First-principles data

PBEsol run on orthorhombic antipolar HfO2 (space group No. 61, Pbca) containing cerium on 12.5% of its cation sites, clamped to the polar phase's (111) plane at +2% biaxial strain, in its own lowest orientation, one quasi-random Hf28Ce4O64 cell (remark: not checked against measurements) finished: shortest edge length of the pseudo-cubic unit cell = 5.108 angstrom, intermediate axis length of the pseudocubic unit cell = 5.139 angstrom, length of the longest pseudocubic cell edge = 5.297 angstrom
r²SCAN+rVV10 run on Lu-doped polar orthorhombic Hf0.5Zr0.5O2 (Pca2₁) with Lu on 6.25% of cation sites and charge-compensating vacancies on 1.56% of O sites, clamped to the polar phase's (111) plane at +2% biaxial strain, in its own lowest orientation, one quasi-random Hf15Zr15Lu2O63 cell (remark: not checked against measurements) finished: shortest edge length of the pseudo-cubic unit cell = 5.092 angstrom, intermediate axis length of the pseudocubic unit cell = 5.121 angstrom, length of the longest pseudocubic cell edge = 5.297 angstrom
r²SCAN+rVV10 run on K-doped antipolar orthorhombic Pbca ZrO2 with 6.25% K on the cation sites and 4.69% charge-compensating O vacancies on the O sites, stress-free, one quasi-random Zr30K2O61 cell (remark: not checked against measurements) finished: shortest edge length of the pseudo-cubic unit cell = 5.022 angstrom, intermediate axis length of the pseudocubic unit cell = 5.150 angstrom, length of the longest pseudocubic cell edge = 5.276 angstrom
r²SCAN+rVV10 run on Y-doped antipolar orthorhombic Pbca ZrO2 with 12.5% Y on the cation sites and 3.12% charge-compensating O vacancies on the O sites, clamped to the polar phase's (001) plane at 0% biaxial strain, in its own lowest orientation, one quasi-random Zr28Y4O62 cell (remark: not checked against measurements) finished: shortest edge length of the pseudo-cubic unit cell = 5.095 angstrom, intermediate axis length of the pseudocubic unit cell = 5.101 angstrom, length of the longest pseudocubic cell edge = 5.283 angstrom
r2SCAN run on polar o-HfO2 co-doped on the cation sublattice with La (6.25%) and Nb (6.25%), clamped to the polar phase's (001) plane at 0% biaxial strain, in its own lowest orientation, one quasi-random Hf28La2Nb2O64 cell (remark: not checked against measurements) finished: shortest edge length of the pseudo-cubic unit cell = 5.070 angstrom, intermediate axis length of the pseudocubic unit cell = 5.097 angstrom, length of the longest pseudocubic cell edge = 5.276 angstrom
r²SCAN+rVV10 run on non-polar orthorhombic (Pbcn) HfO2 with S on 6.25% of the anion sites, stress-free, Hf32O60S4 cell (remark: not checked against measurements) finished: shortest edge length of the pseudo-cubic unit cell = 5.004 angstrom, intermediate axis length of the pseudocubic unit cell = 5.245 angstrom, length of the longest pseudocubic cell edge = 5.698 angstrom
HSE06 run on tetragonal (P42/nmc) HfO2 with La on 12.5% of the cation sites and compensating vacancies on 3.12% of the O sites, with the dopants filling adjacent cation planes in turn, normal to the polar phase's c axis, stress-free, Hf28La4O62 cell (remark: not checked against measurements; the tetragonal cell is distorted, and is tetragonal only on average) finished: shortest edge length of the pseudo-cubic unit cell = 5.133 angstrom, intermediate axis length of the pseudocubic unit cell = 5.181 angstrom, length of the longest pseudocubic cell edge = 5.201 angstrom
r2SCAN run on antipolar orthorhombic (Pbca) Hf0.5Zr0.5O2, clamped to the polar phase's (101) plane at +2% biaxial strain, in its own lowest orientation, one quasi-random Hf16Zr16O64 cell (remark: not checked against measurements) finished: shortest edge length of the pseudo-cubic unit cell = 5.059 angstrom, intermediate axis length of the pseudocubic unit cell = 5.152 angstrom, length of the longest pseudocubic cell edge = 5.284 angstrom
PBEsol run on P42/nmc-phase ZrO2 with 3.12% Sr cation substitution, charge-compensated by vacancies on 1.56% of O sites, plus uncompensated vacancies on another 1.56% of O sites, stress-free, one quasi-random Zr31SrO62 cell (remark: not checked against measurements) finished: shortest edge length of the pseudo-cubic unit cell = 5.087 angstrom, intermediate axis length of the pseudocubic unit cell = 5.087 angstrom, length of the longest pseudocubic cell edge = 5.170 angstrom
r2SCAN run on antipolar Pbca phase of ZrO2 with Si and Ce substituted on 3.12% and 3.12% of the cation sites, respectively, stress-free, one quasi-random Zr30SiCeO64 cell (remark: not checked against measurements) finished: shortest edge length of the pseudo-cubic unit cell = 5.048 angstrom, intermediate axis length of the pseudocubic unit cell = 5.111 angstrom, length of the longest pseudocubic cell edge = 5.261 angstrom
r²SCAN+rVV10 run on Pbcn-phase HfO2 with Mg and W substituting 3.12% and 3.12% of the cations, respectively, stress-free, one quasi-random Hf30MgWO64 cell (remark: not checked against measurements) finished: shortest edge length of the pseudo-cubic unit cell = 4.887 angstrom, intermediate axis length of the pseudocubic unit cell = 5.197 angstrom, length of the longest pseudocubic cell edge = 5.710 angstrom
PBEsol run on monoclinic P21/c HfO2 co-doped with Sc (3.12%) and P (3.12%) on the cation sublattice, stress-free, one quasi-random Hf30ScPO64 cell (remark: not checked against measurements) finished: shortest edge length of the pseudo-cubic unit cell = 5.104 angstrom, intermediate axis length of the pseudocubic unit cell = 5.159 angstrom, length of the longest pseudocubic cell edge = 5.314 angstrom
LDA run on antipolar orthorhombic (Pbca) ZrO2 with S on 6.25% of the anion sites, stress-free, Zr32O60S4 cell (remark: not checked against measurements) finished: shortest edge length of the pseudo-cubic unit cell = 5.032 angstrom, intermediate axis length of the pseudocubic unit cell = 5.078 angstrom, length of the longest pseudocubic cell edge = 5.291 angstrom
LDA run on (Ba, W)-codoped t-Hf0.5Zr0.5O2 (P42/nmc) with dopants on 6.25% and 6.25% of cation sites, respectively, stress-free, one quasi-random Hf14Zr14Ba2W2O64 cell (remark: not checked against measurements; the tetragonal cell is distorted, and is tetragonal only on average) finished: shortest edge length of the pseudo-cubic unit cell = 5.082 angstrom, intermediate axis length of the pseudocubic unit cell = 5.107 angstrom, length of the longest pseudocubic cell edge = 5.149 angstrom
r²SCAN+rVV10 run on antipolar orthorhombic (Pbca) HfO2 with Gd on 6.25% of the cation sites and compensating vacancies on 1.56% of the O sites, clamped to the polar phase's (001) plane at 0% biaxial strain, in its own lowest orientation, one quasi-random Hf30Gd2O63 cell (remark: not checked against measurements) finished: shortest edge length of the pseudo-cubic unit cell = 5.036 angstrom, intermediate axis length of the pseudocubic unit cell = 5.068 angstrom, length of the longest pseudocubic cell edge = 5.251 angstrom
LDA run on monoclinic P21/c Hf0.5Zr0.5O2 co-doped with Y (3.12%) and P (3.12%) on the cation sublattice, stress-free, one quasi-random Hf15Zr15YPO64 cell (remark: not checked against measurements) finished: shortest edge length of the pseudo-cubic unit cell = 5.091 angstrom, intermediate axis length of the pseudocubic unit cell = 5.137 angstrom, length of the longest pseudocubic cell edge = 5.257 angstrom
LDA run on Pbcn-phase HfO2 with Y and W substituting 6.25% and 3.12% of the cations, respectively, stress-free, one quasi-random Hf29Y2WO64 cell (remark: not checked against measurements) finished: shortest edge length of the pseudo-cubic unit cell = 4.904 angstrom, intermediate axis length of the pseudocubic unit cell = 5.154 angstrom, length of the longest pseudocubic cell edge = 5.644 angstrom
r2SCAN run on Ga-doped antipolar orthorhombic Pbca Hf0.5Zr0.5O2 with 12.5% Ga on the cation sites and 3.12% charge-compensating O vacancies on the O sites, clamped to the polar phase's (111) plane at -2% biaxial strain, in its own lowest orientation, one quasi-random Hf14Zr14Ga4O62 cell (remark: not checked against measurements) finished: shortest edge length of the pseudo-cubic unit cell = 4.988 angstrom, intermediate axis length of the pseudocubic unit cell = 5.033 angstrom, length of the longest pseudocubic cell edge = 5.203 angstrom
PBEsol run on Eu-doped antipolar orthorhombic Pbca HfO2 with 12.5% Eu on the cation sites and 3.12% charge-compensating O vacancies on the O sites, stress-free, one quasi-random Hf28Eu4O62 cell (remark: not checked against measurements) finished: shortest edge length of the pseudo-cubic unit cell = 5.052 angstrom, intermediate axis length of the pseudocubic unit cell = 5.118 angstrom, length of the longest pseudocubic cell edge = 5.253 angstrom
PBEsol run on Ga-doped polar orthorhombic ZrO2 (Pca2₁) with Ga on 12.5% of cation sites and charge-compensating vacancies on 3.12% of O sites, clamped to the polar phase's (001) plane at 0% biaxial strain, in its own lowest orientation, one quasi-random Zr28Ga4O62 cell (remark: not checked against measurements; the best-oriented polar phase is strongly distorted) finished: shortest edge length of the pseudo-cubic unit cell = 5.036 angstrom, intermediate axis length of the pseudocubic unit cell = 5.069 angstrom, length of the longest pseudocubic cell edge = 5.249 angstrom
LDA run on tetragonal (P42/nmc) HfO2 with Y on 12.5% of the cation sites and compensating vacancies on 3.12% of the O sites, clamped to the polar phase's (001) plane at +2% biaxial strain, in its own lowest orientation, one quasi-random Hf28Y4O62 cell (remark: not checked against measurements; the tetragonal cell is distorted, and is tetragonal only on average) finished: shortest edge length of the pseudo-cubic unit cell = 5.028 angstrom, intermediate axis length of the pseudocubic unit cell = 5.117 angstrom, length of the longest pseudocubic cell edge = 5.291 angstrom
PBEsol run on Ca-doped antipolar orthorhombic Pbca ZrO2 with 6.25% Ca on the cation sites and 3.12% charge-compensating O vacancies on the O sites, clamped to the polar phase's (001) plane at +2% biaxial strain, in its own lowest orientation, one quasi-random Zr30Ca2O62 cell (remark: not checked against measurements) finished: shortest edge length of the pseudo-cubic unit cell = 4.974 angstrom, intermediate axis length of the pseudocubic unit cell = 5.180 angstrom, length of the longest pseudocubic cell edge = 5.310 angstrom
PBEsol run on monoclinic (P21/c) Hf0.5Zr0.5O2 with Eu on 12.5% of the cation sites and compensating vacancies on 3.12% of the O sites, stress-free, one quasi-random Hf14Zr14Eu4O62 cell (remark: not checked against measurements) finished: shortest edge length of the pseudo-cubic unit cell = 5.168 angstrom, intermediate axis length of the pseudocubic unit cell = 5.224 angstrom, length of the longest pseudocubic cell edge = 5.319 angstrom
PBEsol run on non-polar orthorhombic (Pbcn) Hf0.75Zr0.25O2 with Ba on 3.12% of the cation sites and compensating vacancies on 1.56% of the O sites, stress-free, one quasi-random Hf23Zr8BaO63 cell (remark: not checked against measurements) finished: shortest edge length of the pseudo-cubic unit cell = 4.956 angstrom, intermediate axis length of the pseudocubic unit cell = 5.207 angstrom, length of the longest pseudocubic cell edge = 5.675 angstrom
LDA run on Be-doped antipolar orthorhombic Pbca Hf0.5Zr0.5O2 with 3.12% Be on the cation sites and 1.56% charge-compensating O vacancies on the O sites, clamped to the polar phase's (001) plane at +2% biaxial strain, in its own lowest orientation, one quasi-random Zr16Hf15BeO63 cell (remark: not checked against measurements) finished: shortest edge length of the pseudo-cubic unit cell = 4.888 angstrom, intermediate axis length of the pseudocubic unit cell = 5.095 angstrom, length of the longest pseudocubic cell edge = 5.294 angstrom
r²SCAN+rVV10 run on Gd-doped orthorhombic Pbcn Hf0.75Zr0.25O2 with 6.25% of cation sites doped and charge-compensating O vacancies on 1.56% of O sites, stress-free, one quasi-random Hf23Zr7Gd2O63 cell (remark: not checked against measurements) finished: shortest edge length of the pseudo-cubic unit cell = 4.983 angstrom, intermediate axis length of the pseudocubic unit cell = 5.212 angstrom, length of the longest pseudocubic cell edge = 5.679 angstrom
r2SCAN run on Mg-substituted m-phase Hf0.25Zr0.75O2 (P21/c) with a Mg cation fraction of 3.12% and a compensating O-vacancy fraction of 1.56%, stress-free, one quasi-random Zr24Hf7MgO63 cell (remark: not checked against measurements) finished: shortest edge length of the pseudo-cubic unit cell = 5.149 angstrom, intermediate axis length of the pseudocubic unit cell = 5.205 angstrom, length of the longest pseudocubic cell edge = 5.319 angstrom
PBEsol run on Y-doped orthorhombic Pbcn HfO2 with 6.25% of cation sites doped and charge-compensating O vacancies on 1.56% of O sites, clamped to the polar phase's (001) plane at -3% biaxial strain, in its own lowest orientation, one quasi-random Hf30Y2O63 cell (remark: not checked against measurements) finished: shortest edge length of the pseudo-cubic unit cell = 4.882 angstrom, intermediate axis length of the pseudocubic unit cell = 5.084 angstrom, length of the longest pseudocubic cell edge = 5.770 angstrom
r²SCAN+rVV10 run on Er-doped polar orthorhombic HfO2 (Pca2₁) with Er on 6.25% of cation sites and charge-compensating vacancies on 1.56% of O sites, clamped to the polar phase's (001) plane at 0% biaxial strain, in its own lowest orientation, one quasi-random Hf30Er2O63 cell (remark: not checked against measurements) finished: shortest edge length of the pseudo-cubic unit cell = 5.032 angstrom, intermediate axis length of the pseudocubic unit cell = 5.071 angstrom, length of the longest pseudocubic cell edge = 5.244 angstrom
PBEsol run on antipolar orthorhombic (Pbca) Hf0.5Zr0.5O2 with Ba on 6.25% of the cation sites and compensating vacancies on 3.12% of the O sites, clamped to the polar phase's (001) plane at -2% biaxial strain, in its own lowest orientation, one quasi-random Hf15Zr15Ba2O62 cell (remark: not checked against measurements) finished: shortest edge length of the pseudo-cubic unit cell = 4.932 angstrom, intermediate axis length of the pseudocubic unit cell = 5.180 angstrom, length of the longest pseudocubic cell edge = 5.288 angstrom
r²SCAN+rVV10 run on antipolar Pbca phase of HfO2 with Ba and Ta substituted on 3.12% and 6.25% of the cation sites, respectively, stress-free, one quasi-random Hf29Ta2BaO64 cell (remark: not checked against measurements) finished: shortest edge length of the pseudo-cubic unit cell = 5.008 angstrom, intermediate axis length of the pseudocubic unit cell = 5.068 angstrom, length of the longest pseudocubic cell edge = 5.235 angstrom
LDA run on tetragonal (P42/nmc) phase of Hf0.5Zr0.5O2 doped with Tm on 12.5% of cation sites, with 3.12% of the O sites vacant for charge compensation, stress-free, one quasi-random Hf14Zr14Tm4O62 cell (remark: not checked against measurements) finished: shortest edge length of the pseudo-cubic unit cell = 5.053 angstrom, intermediate axis length of the pseudocubic unit cell = 5.053 angstrom, length of the longest pseudocubic cell edge = 5.072 angstrom